{"formula": "GeSiC2", "sg": "R3m", "case": "+2.4% biaxial strain in the (0001) plane", "xc": "PBEsol on HSE06 bands+SOC", "remark": "doubtful", "electron mobility μ_e normal to the strain plane at 300 K [cm²/Vs]": 703.8, "p-type carrier mobility at 300 K (orientational average) [cm²/Vs]": 319.7, "mean μ_p within the strained plane at T = 300 K [cm²/Vs]": 450.1, "μ_h,⊥ (⊥ to strained plane, T = 300 K) [cm²/Vs]": 59.00}
{"formula": "GaAlP2", "sg": "P-4m2", "case": "+1.2% biaxial strain in the (110) plane", "xc": "PBEsol on HSE06 bands+SOC", "remark": "doubtful", "electron mobility μ_e normal to the strain plane at 300 K [cm²/Vs]": 138.2}